Calculated properties

At the transition-state theory on ωB97M-V//r²SCAN+rVV10 level, the reaction O-H* + Mo(C6H6)2 → O-Mo(C6H6)(C6H6·H)* on model SiOCH: methylated a-SiO$_{2}$, 2.8 Si-CH$_{3}$ nm⁻², 1.4 OH nm⁻² (1.45 nm² periodic slab, gas held at 10 Pa) (remark: r2SCAN+rVV10 missed its lab check on sticking probabilities; a lower path may exist; one patch of a glass that a learned potential made; the slab may have a lower form) shows an Arrhenius E$_{a}$ of the reaction from the adsorbed state at 250 °C of 1.68 eV, a log10 of the surface reaction rate constant relative to the adsorbed state, k in s⁻¹, T = 250 °C of -4.1 and a log10 of the reverse rate constant in s⁻¹ at 250 °C of 0.4.

According to LAK on r²SCAN geometries, an O atom (bonded to 1 In and 2 Ga at 1.84 to 2.15 Å) in InGaZnO$_{4}$ (amorphous, quench rate = 3 K/ps) (defect-free quenched configuration #2) (remark: such values missed their lab check; a learned potential made the glass) has a ¹⁷O C_Q of 4.76 MHz.